Simulation summary

* the first transition state in the aqueous cleavage of the Si-O bond of Si(OSiH3)(OH)F-OSiH3 (a cluster model of SiO2) by two HF, 3 further explicit waters, etchant at 1 mol/L, its parts already together, associative path; at this point: Si-F forms: B3LYP-D4/C-PCM Si–O distance to the leaving group 1.634 angstrom, imaginary frequency magnitude 148 cm-1, silicon–fluorine separation along the forming bond 2.241 angstrom, ∠(forming bond, bond to LG) 82 deg
* first TS for hydrolysing the Si-O bond of the Si(OH)F2-OSiH3 cluster, a model of SiO2, in acid with H3O⁺ in water, 1 further explicit water, etchant at 1 mol/L, associative path; at this point: Si-O forms: B3LYP-D4/C-PCM Si–O distance to the leaving group 1.605 angstrom, imaginary frequency magnitude 141 cm-1, silicon–oxygen separation along the forming bond 2.250 angstrom, ∠(forming bond, bond to LG) 82 deg
* the fourth transition state in the aqueous cleavage of the Si-O bond of SiF3-OSi(OH)3 (a cluster model of SiO2) by water, 1 further explicit water, in pure water, associative path; at this point: Si-O breaks: B3LYP-D4/C-PCM Si–O distance to the leaving group 2.097 angstrom, imaginary frequency magnitude 58 cm-1
* second intermediate in the aqueous cleavage of the Si-O bond of Si(CH2CH2CF3)(OH)2-OSiH3 (a cluster model of a low-k film or a silane's monolayer) by HF, 3 further explicit waters, etchant at 1 mol/L, associative path; at this point: adduct: B3LYP-D4/C-PCM Si–O distance to the leaving group 1.988 angstrom, new Si–F bond length 1.701 angstrom, entering group–reaction centre–leaving group bond angle 174 deg